Cd5SSeTe3 [R3m], +0.8% uniaxial strain along [0001]
functional: DFT-r2SCAN
remark: without LO-TO splitting
highest phonon wavenumber at q = 0 (without LO–TO splitting): 268 cm^-1

Zr3S5Te [P3m1], under an applied pressure of 3 GPa
functional: r2SCAN+D3(BJ)
remark: without LO-TO splitting
highest phonon wavenumber at q = 0 (without LO–TO splitting): 357 cm^-1